Simulation summary

Formula; Space group; System; Method; Remark; Result; experiment
wurtzite AlN; P63mc, hexagonal; -; r²SCAN + Boltzmann transport (3- and 4-phonon and isotope scattering); only informally compared with measurements; "κL (⊥ c, 300 K) 354 W m⁻¹ K⁻¹; κph(300 K) along c 326 W m⁻¹ K⁻¹"; thermal conductivity 260 W/(m K) (substrate ceramic)
3C-SiC; F-43m; La on C's site, charge +3, La relaxed off the site, no free-carrier scattering; r²SCAN + T-matrix and Boltzmann transport; "this method missed its lab check on dopants that give free carriers; the defect's scattering is probably a little low; may not be converged in the phonon mesh; rough, as it's largely extrapolated to long waves"; phonon heat conductivity for 1 × 10²¹ defects per cubic centimeter at 300 K 40.1 W m⁻¹ K⁻¹; -
β-Ga2O3; -; niobium on the gallium site, Ga_oct site, charge state +2, n_def = 1 × 10²⁰ cm⁻³, scattering by free carriers not included, isotropic average; r²SCAN + T-matrix and Boltzmann transport; this method missed its lab check on dopants that give free carriers; lattice thermal conductivity κL at 300 K in the mass-only approximation for defect scattering 18.5 W m⁻¹ K⁻¹; -
ZnInGaO4; R3m, rhombohedral; tungsten on the indium site, ordered cell, defect charge +3, defect density 1e20 cm⁻³, scattering by free carriers not included; r²SCAN + T-matrix and Boltzmann transport; "this method missed its lab check on dopants that give free carriers; the defect's scattering is probably a little low; the change in the bonds probably reaches beyond the atoms calculated; the real, disordered material conducts heat much less well"; "κL (⊥ c, 300 K) 17.4 W m⁻¹ K⁻¹; κph(300 K) along c 14.1 W m⁻¹ K⁻¹"; -